Calculated properties

| Crystal | System | Theory | Remark | Mean Cl-Si ICOHP (added Cl bonded to 1 Si) [eV] | Mean Cl-Si bond order ICOBI (added Cl bonded to 1 Si) |
|---|---|---|---|---|---|
| Cl-for-H exchanged 4H-SiC(0001) (6.1 per nm²) starting from one H on every top Si | 0.98 nm² cell | r²SCAN+rVV10 | from a provisional projection; on the hexagonally stacked one of this polytype's two terraces | -7.55 | 0.88 |